Simulation summary

monoclinic NbTa2Se6H3 [Cm]
functional: DFT-LDA
volume: 16.1 Å^3/atom

monoclinic Cd2BaRb2Se4 [C2/m]
functional: DFT (PBEsol)
volume: 32.7 Å^3/atom

orthorhombic Hg2Cd3S4Te [Imm2]
functional: r2SCAN meta-GGA
volume: 27.4 Å^3/atom

orthorhombic Co3Ir3WTa [Amm2]
functional: DFT (PBEsol)
volume: 13.1 Å^3/atom